Calculated properties

Crystal	System	Theory	Remark	Result
amorphous InGaZnO$_{4}$ cooled from the melt at 270 K/ps	O atom (bonded to 1 In, 1 Ga and 2 Zn; 3.45 Å from the defect) at interstitial H (charge +1; as a hydroxyl; nearest metals Ga at 2.3 Å, Ga at 2.7 Å, Zn at 2.7 Å, In at 2.8 Å and Zn at 3.0 Å)	r²SCAN	such values missed their lab check; a learned potential made the glass	C_Q(¹⁷O) 1.72 MHz; η$_{Q}$ 0.53
1,3-cyclohexadiene adsorbed on α-cristobalite SiO2(101) with 4.9 single silanols per nm²	coverage 0.61 per nm², intact	ωB97M-V//r2SCAN+rVV10	the same calculation in r2SCAN+rVV10 missed its lab check	adsorption energy (negative if bound) -0.59 eV